Within LAK, Rb2GeBr2I2 in I4/mmm (+1% biaxial strain in the (001) plane) is found to have a hole effective mass mh* harmonically averaged over directions of 0.242 m_e, an energy difference ΔE with respect to the unstrained lattice of 0.977 meV per atom and a direction-averaged in-plane stress σip (positive for tension) of 0.395 GPa.
Sc2S2Se in Immm (applied [001]–[100] shear of +3%) was studied in WC, where its hole effective mass mh* harmonically averaged over directions equals 0.327 m_e.
Within DFT-r2SCAN, RbCaCl3 in P4/mbm (on the lattice of RbSrCl3) (remark: doubtful) is found to have a hole effective mass mh* harmonically averaged over directions of 2.126 m_e.
Within DFT (LDA), Mg3Hg2S4Se in I-4m2 is found to have a hole effective mass mh* harmonically averaged over directions of 0.455 m_e.
Within DFT-PBEsol, CaZnO2 in Pmmn (remark: doubtful) is found to have a hole effective mass mh* harmonically averaged over directions of 0.852 m_e.
Ti3Pt3Ge2Si in Imm2 (under biaxial strain of -1.6% in the (001) plane) was studied in DFT-r2SCAN, where its hole effective mass mh* harmonically averaged over directions equals 0.645 m_e, its energy difference ΔE with respect to the unstrained lattice equals 6.002 meV per atom and its direction-averaged in-plane stress σip (positive for tension) equals -3.366 GPa.
CsRb2Au3Sb2 in R-3m was studied in OFR2, where its hole effective mass mh* harmonically averaged over directions equals 0.487 m_e and its median ħω of optical transitions equals 3.059 eV.
ZnAc2O4 in I4/mmm was studied in DFT-r2SCAN, where its hole effective mass mh* harmonically averaged over directions equals 0.703 m_e.
Within rSCAN, scheelite-type YVO4 in I4_1/a is found to have a hole effective mass mh* harmonically averaged over directions of 2.195 m_e.
willemite-II Si3N4 in I-43d was studied in DFT (LDA) (remark: doubtful), where its hole effective mass mh* harmonically averaged over directions equals 1.320 m_e.
AgCu7O4 in C2/m was studied in DFT-r2SCAN, where its hole effective mass mh* harmonically averaged over directions equals 0.651 m_e.
Within DFT-PBEsol, MgZn2InGaO6 in Pm (under biaxial strain of +0.5% in the (001) plane) is found to have a hole effective mass mh* harmonically averaged over directions of 0.848 m_e, an energy difference ΔE with respect to the unstrained lattice of 0.498 meV per atom and a direction-averaged in-plane stress σip (positive for tension) of 1.444 GPa.
Within DFT-PBEsol, OII-HfO2 (under biaxial strain of +3% in the (001) plane) (remark: doubtful) is found to have a hole effective mass mh* harmonically averaged over directions of 1.117 m_e.
CuIn4AlTe8 in P-42m was studied in DFT-PBEsol, where its hole effective mass mh* harmonically averaged over directions equals 0.157 m_e.
TlPbCl3 in Pnma (lattice parameters set to TlPbBr3 values) was studied in DFT-r2SCAN (remark: doubtful: a control may not isolate what it is meant to, or may not be quite as described), where its hole effective mass mh* harmonically averaged over directions equals 1.155 m_e.
C4H8N10O8 in P-1 (P = 1 GPa) was studied in r²SCAN+D4 (remark: doubtful), where its hole effective mass mh* harmonically averaged over directions equals 5.169 m_e.
KMgBiI6 in P312 was studied in PBEsol+D3(BJ), where its hole effective mass mh* harmonically averaged over directions equals 2.481 m_e.
RbMnSb in P4/nmm was studied in DFT-PBEsol (remark: doubtful), where its hole effective mass mh* harmonically averaged over directions equals 0.729 m_e.
zinc-blende CdS in F-43m (+2% strain applied along the [110] axis) was studied in DFT-PBEsol, where its hole effective mass mh* harmonically averaged over directions equals 0.281 m_e, its energy difference ΔE with respect to the unstrained lattice equals 1.519 meV per atom and its uniaxial stress σ (positive in tension) equals 0.989 GPa. In the lab, unstrained CdS (phase not stated) shows a hole mass of 0.8 m_e (weighted average).
Within rVV10, C28H26Si2 in P-1 (remark: doubtful: the cell isn't fully relaxed) is found to have a hole effective mass mh* harmonically averaged over directions of 2.734 m_e.
Within DFT-r2SCAN, Pb2Cd3S4Se in R3m is found to have a hole effective mass mh* harmonically averaged over directions of 0.445 m_e.
Within rev-vdW-DF2, Bi2OSe2 in P4/nmm (at 2 GPa) is found to have a hole effective mass mh* harmonically averaged over directions of 0.212 m_e.
LiAg3C4N4S4 in P1 was studied in DFT-r2SCAN, where its hole effective mass mh* harmonically averaged over directions equals 1.538 m_e.
Within SCAN, Ga4AlAs5 in I-4 (+1.5% biaxial strain in the (001) plane) is found to have a hole effective mass mh* harmonically averaged over directions of 0.124 m_e, an energy difference ΔE with respect to the unstrained lattice of 3.623 meV per atom and a direction-averaged in-plane stress σip (positive for tension) of 1.760 GPa.